First-principles data

NaNpSnBr$_6$ in #163; r²SCAN+U; other spins edge below the valence band top 0.58 eV; other spins edge above the conduction band bottom 0.28 eV